Calculated properties

According to r2SCAN+rVV10, In3 Mg1 Rh3 [R-3m] has a V/N of 17.8 Å3/atom.